- Cr3NdO4 [Pm-3n, no. 223]: a learned potential, on a structure that the potential relaxed and DFT didn't MLIP-relaxed volume (no DFT relaxation) 11.68 Å³/atom, MLIP formation energy (MLIP-relaxed structure, no DFT relaxation) -2.274 eV/atom, MLIP energy above competing phases (MLIP-relaxed structure, no DFT relaxation) 172 meV per atom
- Fe3In2F15 [P4/mmm]: r²SCAN+U highest magnetic moment on any atom 4.07 μ_B, spontaneous magnetization 0.00 T, energetic preference for ferromagnetism over the lowest-lying alternative ordering -134 meV per magnetic atom
- Sr2MnO4 [I4/mmm]: r2SCAN magnetization M 0.0 μB per atom
- Cl6Cs2Mn [Fm-3m, no. 225]: r²SCAN+U+rVV10 theoretical density 3.44 g/cm^3, ΔE vs. competing phases -50 meV per atom